Simulation summary

Within optB88-vdW//rev-vdW-DF2, PF3 on the (100) surface of rhodium (remark: the same calculation in rev-vdW-DF2 missed its lab check) is found to have an E_ads (negative if bound) of -1.85 eV and a formation energy taking HF(g), PH3(g) and H2(g) as reference states of -3.39 eV.
Within RPBE ΔSCF on r2SCAN+rVV10 geometries, a C atom (bonded to 3 H and C; one of 6 alike) of intact adsorbed SiH2(NHtBu)2 on Ru(0001), with a full layer of H in fcc hollows (coverage 0.63 per nm²) (remark: its lab check passed, but had no case like this; at best metastable, as a reacted form is lower; the hole is probably overscreened in this small cell; a charge-transfer final state, so the main line may lie higher) is found to have a C 1s core-level binding energy (CLBE, Fermi-level reference, aligned to one measured peak) of 285.05 eV.